Compound  Symmetry  Functional  Remark  Result
LaAl₃O₆  C2/c  r²SCAN  -  gap slope with pressure 27.5 meV/GPa; calculated gap slope with log volume -2.72 eV; calculated least direct gap slope with log volume -4.09 eV; hydrostatic bulk modulus 98.8 GPa
ZnInMoO₄  Imma  r2SCAN+U  -  gap slope with pressure 23.9 meV/GPa; calculated gap slope with log volume -3.81 eV; calculated least direct gap slope with log volume -4.05 eV; log moment slope with log volume 0.33; hydrostatic bulk modulus 160 GPa
CaLa₂MoO₆  P2₁/c  r2SCAN+U  -  gap slope with pressure -0.6 meV/GPa; calculated gap slope with log volume 0.09 eV; calculated least direct gap slope with log volume 0.25 eV; log moment slope with log volume 0.23; hydrostatic bulk modulus 146 GPa
KTmS₂  R-3m  r²SCAN  4f levels left out  gap slope with pressure -46.7 meV/GPa; calculated gap slope with log volume 2.32 eV; calculated least direct gap slope with log volume 2.25 eV; hydrostatic bulk modulus 49.6 GPa
C₆H₁₂MnO₁₄P₂  P-1  r2SCAN+U+rVV10  -  gap slope with pressure -159 meV/GPa; calculated gap slope with log volume 3.24 eV; calculated least direct gap slope with log volume 3.22 eV; log moment slope with log volume 0.00; hydrostatic bulk modulus 20.4 GPa
spinel CuFeRh₄S₈  F-43m  r²SCAN  -  gap slope with pressure -8.7 meV/GPa; calculated gap slope with log volume 1.00 eV; calculated least direct gap slope with log volume 1.11 eV; log moment slope with log volume 0.32; hydrostatic bulk modulus 115 GPa
Rb₂SbCl₃F₂  P-1  r2SCAN+rVV10  -  gap slope with pressure -141 meV/GPa; calculated gap slope with log volume 2.99 eV; calculated least direct gap slope with log volume 2.81 eV; hydrostatic bulk modulus 21.2 GPa
MgInSb  Pnma  r2SCAN+rVV10  -  gap slope with pressure 14.3 meV/GPa; calculated gap slope with log volume -0.52 eV; calculated least direct gap slope with log volume 0.20 eV; hydrostatic bulk modulus 36.5 GPa
BOS  P1  r2SCAN+rVV10  -  gap slope with pressure -328 meV/GPa; calculated gap slope with log volume 4.95 eV; calculated least direct gap slope with log volume -0.78 eV; hydrostatic bulk modulus 15.1 GPa
FeSeS  P2/m  r²SCAN  -  gap slope with pressure 7.3 meV/GPa; calculated gap slope with log volume -1.00 eV; calculated least direct gap slope with log volume -2.20 eV; hydrostatic bulk modulus 136 GPa
(H₃O)₂C₂O₂N₈  C2/m  r2SCAN+rVV10  -  gap slope with pressure -52.1 meV/GPa; calculated gap slope with log volume 1.25 eV; calculated least direct gap slope with log volume 1.25 eV; hydrostatic bulk modulus 24.1 GPa
Zn₂TeF₈  C2/m  r²SCAN  -  gap slope with pressure 10.3 meV/GPa; calculated gap slope with log volume -0.70 eV; calculated least direct gap slope with log volume -0.31 eV; hydrostatic bulk modulus 68.1 GPa
C10H18CdO9  C2/c  r2SCAN+rVV10  -  gap slope with pressure -30.6 meV/GPa; calculated gap slope with log volume 0.45 eV; calculated least direct gap slope with log volume 0.46 eV; hydrostatic bulk modulus 14.9 GPa
Ni2FeNbO6  R3  r2SCAN+U  -  gap slope with pressure -3.7 meV/GPa; calculated gap slope with log volume 0.70 eV; calculated least direct gap slope with log volume 0.66 eV; log moment slope with log volume 0.09; hydrostatic bulk modulus 192 GPa
barium calcium tungstate (Ba₂CaWO₆)  I4/m  r²SCAN  -  gap slope with pressure 12.6 meV/GPa; calculated gap slope with log volume -1.56 eV; calculated least direct gap slope with log volume -1.78 eV; hydrostatic bulk modulus 124 GPa
SrYCuTe₃  P2₁/m  r2SCAN+rVV10  -  gap slope with pressure -28.6 meV/GPa; calculated gap slope with log volume 1.17 eV; calculated least direct gap slope with log volume 1.17 eV; hydrostatic bulk modulus 40.9 GPa
CsCu₂IBrCl  P2₁/m  r2SCAN+rVV10  -  gap slope with pressure 64.2 meV/GPa; calculated gap slope with log volume -1.15 eV; calculated least direct gap slope with log volume -1.15 eV; hydrostatic bulk modulus 18.0 GPa
orthorhombic strontium digermanide  -  r²SCAN  -  gap slope with pressure -80.7 meV/GPa; calculated gap slope with log volume 2.91 eV; calculated least direct gap slope with log volume 2.26 eV; hydrostatic bulk modulus 36.0 GPa
K₂VF₅·H₂O  C2/c  r2SCAN+U  -  gap slope with pressure -15.1 meV/GPa; calculated gap slope with log volume 0.44 eV; calculated least direct gap slope with log volume 0.44 eV; log moment slope with log volume 0.01; hydrostatic bulk modulus 28.9 GPa
K₂Ba₃Cu₂Sb₂S₁₀  C2/m  r2SCAN+rVV10  -  gap slope with pressure -49.1 meV/GPa; calculated gap slope with log volume 1.67 eV; calculated least direct gap slope with log volume 1.65 eV; hydrostatic bulk modulus 34.1 GPa
YCuZnAs₂  P3m1  r²SCAN  -  gap slope with pressure -23.5 meV/GPa; calculated gap slope with log volume 2.04 eV; calculated least direct gap slope with log volume -1.45 eV; hydrostatic bulk modulus 86.8 GPa
C₂₄H₂₆N₂O₁₄Zn₂  P-1  r2SCAN+rVV10  -  gap slope with pressure 10.4 meV/GPa; calculated gap slope with log volume -0.23 eV; calculated least direct gap slope with log volume -0.68 eV; hydrostatic bulk modulus 22.2 GPa
Hg₆SnP₄Cl₆  P2₁3  r²SCAN  -  gap slope with pressure 93.7 meV/GPa; calculated gap slope with log volume -4.32 eV; hydrostatic bulk modulus 46.1 GPa
double perovskite Sr₂SmSbO₆  -  r²SCAN  4f levels left out  gap slope with pressure 59.3 meV/GPa; calculated gap slope with log volume -8.34 eV; calculated least direct gap slope with log volume -8.97 eV; hydrostatic bulk modulus 141 GPa